DFT results

Calculations on LaYAgZn [P4mm] with DFT (PBEsol) yield a lowest optical-branch frequency at the BZ center (negative for an imaginary mode) of 76.29 cm-1.
With AM05, we obtain for an I substitutional on Te in Cs2PbTe2 [C2/c] (1 in 12) (remark: doubtful: it includes the strain energy of another functional's geometry) a substitution energy E_sub of -0.50 eV.